Task: estimate the HSE06-D3(BJ)//r²SCAN+rVV10 result for a neutral Y atom on Ga's site in clean GaN(11-20) surface (1.14 nm² supercell) (remark: r2SCAN+rVV10 missed its lab check).
Answer: segregation energy to the first atomic layer from the fifth (negative values favor segregation) -1.56 eV, energy change on moving the solute from the fifth to the second atomic layer (negative if favourable) -0.20 eV, fifth-to-third atomic layer segregation energy ΔE_seg (negative when energetically favored) -0.12 eV and E_seg, L5 → L4 (negative if favorable) 0.04 eV